Simulation summary

As2SeSBr2 (Pm) by AFQMC => crystal binding energy relative to isolated atoms 2.677 eV/atom
zinc cyanamide (ZnCN2) (R-3m) by AFQMC => crystal binding energy relative to isolated atoms 4.705 eV/atom
As3SeS2Cl3 (R3) by AFQMC => crystal binding energy relative to isolated atoms 2.752 eV/atom
KInP (P-1) by AFQMC => crystal binding energy relative to isolated atoms 2.801 eV/atom